Computed values

InGaZnO4 (amorphous), Zn atom (bonded to 5 O; 3.91 Å from the defect) at an O vacancy holding one H (charge +1; as H on metal; the missing O was bonded to 2 In and 1 Ga; nearest metals Ga at 1.8 Å, In at 2.2 Å, In at 3.0 Å, Ga at 3.7 Å and Ga at 3.7 Å) by r2SCAN meta-GGA (remark: not checked against measurements; a learned potential made the glass; without the cell's charged background, about 0.2 eV higher per unit of positive charge; with the core hole its sign may differ) -> initial-state Zn 1s binding-energy shift (relative to its element's mean in the defect-free film) 0.14 eV, initial-state Zn 1s binding-energy shift (relative to the same atom without the defect) 0.10 eV